Computed values

Compound & Symmetry & Method & Remark & Formation energy [eV atom⁻¹] \\
\hline
FeCo4 & P-6m2 & HSE06 & doubtful & -0.02 \\
rhombohedral Ag3Pt2 & R-3m & MS-PBEl & doubtful: it includes the strain energy of another functional's geometry & -0.02 \\
triclinic GeSbF5 & P1 & LDA & doubtful: it includes the strain energy of another functional's geometry & -2.37 \\
Ba6Zn2HgIn3 & Immm & LDA & doubtful: it includes the strain energy of another functional's geometry & -0.35 \\
monoclinic IrPTe & P21/c & optPBE-vdW & - & -0.46 \\
orthorhombic Zn2PdBa & Cmcm & r2SCAN & - & -0.47 \\
orthorhombic Co2Sc7Se2 & Imm2 & HSE06 & doubtful: it includes the strain energy of another functional's geometry & -0.75 \\
KNaTl2O2 & Cm & PBEsol & - & -0.95 \\
TaW3N4 & P-6m2 & r²SCAN+SOC & doubtful: it includes the strain energy of another functional's geometry & -0.42 \\
CoMnVS4 & Cm & r2SCAN & doubtful & -0.88 \\
rhombohedral CuAuBa2 & R3m & mBEEF & doubtful: it includes the strain energy of another functional's geometry & -0.48 \\
cubic Mo9Ta3W4 & Pm-3m & r2SCAN & - & -0.11 \\
orthorhombic MoPAs & Cmc21 & MACE-MPA-0 (machine-learned potential) & - & -0.38 \\
BaAu2Sn & R-3m & PBEsol & - & -0.56 \\
orthorhombic PtPdS4 & Fdd2 & PET-OMat-S (machine-learned potential) & - & -0.17 \\
TiTaN & P3m1 & r2SCAN & - & -1.27 \\
AgCu2PS4 & Pmn21 & PET-OMat-S (machine-learned potential) & - & -0.26 \\
orthorhombic Pt12VTa3 & Fmm2 & r2SCAN & - & -0.69 \\
CaInClBr2 & Cmcm & SOGGA & doubtful: it includes the strain energy of another functional's geometry & -1.60 \\
monoclinic CrCoP2 & P21/m & MS-B86bl & doubtful: it includes the strain energy of another functional's geometry & -0.48 \\
trigonal CsGeBiBr6 & P312 & PET-MAD-S 1.6 (machine-learned potential) & - & -1.16 \\
triclinic Ga2CuAgTeSe3 & P1 & SevenNet-0 (machine-learned potential) & - & -0.42 \\
monoclinic Al6P5Sb & C2 & PBEsol & - & -0.47 \\
triclinic SnRbCl2I & P-1 & PBEsol & - & -1.33 \\